compound, method, remark, result
"conversion of surface-bound cyclo[CH(O)CH2CH2CHCHCH] to cyclo[CH(O)CH2CHCHCHCH] by O adatoms, with OH* as co-product, on Ru(10-15)", harmonic transition-state theory on RPBE//rev-vdW-DF2, -, "base-10 logarithm of the per-site forward rate constant in s⁻¹ at 200 °C and unit coverages -1.1; base-10 logarithm of the per-site forward rate constant in s⁻¹ at 300 °C and unit coverages 1.4; base-10 logarithm of the per-site forward rate constant in s⁻¹ at 400 °C and unit coverages 3.2; log10 of the reverse rate coefficient in s⁻¹ per surface site at 300 °C, for unit coverages of the reacting species 1.1"
decomposition of surface-bound SiF2 to surface-bound SiF and fluorine adatom on Mo(111), harmonic transition-state theory on optB88-vdW//rev-vdW-DF2, the same calculation in rev-vdW-DF2 missed its lab check on barriers, "log10 k_fwd (s⁻¹) at 200 °C 10.5; log10 k_fwd (s⁻¹) at 300 °C 10.9; log10 k_fwd (s⁻¹) at 400 °C 11.2; log10 of the reverse rate coefficient in s⁻¹ per surface site at 300 °C, for unit coverages of the reacting species 7.2; log10 γ at 300 °C, γ = reaction probability per gas-surface collision 0.0"